Within ωB97M-V/SMD//B3LYP-D4, the aqueous cleavage of the Ga-O bond of Ga(OH)2(H2O)-OSn(OH)3 (a cluster model of an oxide of In, Ga, Zn or Sn, such as IGZO or ITO) by acid hydrolysis with H3O⁺ (microsolvated by 3 additional H2O, c(etchant) = 1 mol/L, bond hydrolysis) (remark: this method missed its lab check; a structure keeps a stray imaginary mode; includes the metal's uptake of water; the metal may hold too few waters; forms with a further bridge, which can be much lower, were left out) is found to have an Eel(reactant complex) − Eel(separated reactants) of -164.4 kJ mol⁻¹. aqueous-phase HF attack cleaving the B–O linkage of a B(OH)2-OSi(OH)3 cluster representing borosilicate glass (explicit solvation by 2 further H2O, 1 mol dm⁻³ etchant, by an associative mechanism) was studied in ωB97M-V/SMD//B3LYP-D4 (remark: this method missed its lab check), where its Eel(reactant complex) − Eel(separated reactants) equals -39.3 kJ mol⁻¹, its relative electronic energy of TS1 (B–F formation and H transfer, separated reactants set to zero) equals -7.4 kJ mol⁻¹, its electronic energy of INT1 (adduct) relative to the isolated reactants equals -38.6 kJ mol⁻¹, its electronic energy of the second saddle point (H transfer) relative to the separated-reactant asymptote equals -19.7 kJ mol⁻¹, its relative electronic energy of the second intermediate (adduct, separated reactants set to zero) equals -25.2 kJ mol⁻¹ and its electronic energy of the third saddle point (B-O breaking) relative to the separated-reactant limit equals -24.2 kJ mol⁻¹. HF-induced Ti–O bond scission in Ti(OH)3-OSi(OH)3 (a cluster representing titanium silicate) in water (extra explicit waters: 3, etchant: 1 M, path: new group binds to the metal first) was studied in ωB97M-V/SMD//B3LYP-D4 (remark: this method missed its lab check; includes the metal's uptake of water; the metal may hold too few waters; forms with a further bridge, which can be much lower, were left out), where its Eel(reactant complex) − Eel(separated reactants) equals -88.0 kJ mol⁻¹, its ΔE_elec of TS1 (Ti-F formation) vs. separated reactants equals -81.7 kJ mol⁻¹, its electronic energy change from separated reactants to the second intermediate, in which the metal has gained a ligand other than water and the bond is still intact equals -89.8 kJ mol⁻¹ and its electronic energy of the third saddle point (Ti-O breaking) relative to the separated-reactant limit equals -78.5 kJ mol⁻¹. aqueous Si-Br hydrolysis on post-halogen-etch Si (Si(SiH3)3-Br cluster) with H3O⁺ as the acid (explicit solvation by 2 further H2O, 1 mol dm⁻³ etchant, by an associative mechanism) was studied in ωB97M-V/SMD//B3LYP-D4 (remark: this method missed its lab check; probably too high, as the hydronium must stay beside the bond), where its Eel(reactant complex) − Eel(separated reactants) equals -21.1 kJ mol⁻¹, its ΔE_elec of TS1 (Si-O formation) vs. separated reactants equals 12.0 kJ mol⁻¹, its electronic energy change on forming the intermediate adduct from the isolated reactants equals -0.2 kJ mol⁻¹ and its electronic energy of the exit-channel complex relative to the separated-reactant asymptote equals 10.1 kJ mol⁻¹.